Computed values

Compound	Symmetry	Functional	C13 [GPa]	C33 [GPa]	C44 [GPa]	Voigt-Reuss-Hill Poisson ratio ν_VRH	Isotropic aggregate V_P [km s⁻¹]	S-wave velocity of the polycrystalline material [km s⁻¹]
LaAgGa2	R-3m, no. 166	GGA-PBEsol	52.18	85.70	46.43	0.295	4.059	2.188
TaCoRh2	P4/mmm, no. 123	HSE	209.7	469.4	198.2	0.256	6.082	3.482
Al4SnSiTe2	I-4	GGA-PBEsol	38.16	76.42	32.54	0.282	4.746	2.615
CaGa2SiN4	I-42m, no. 121	GGA-PBEsol	140.6	133.0	124.3	0.301	7.217	3.849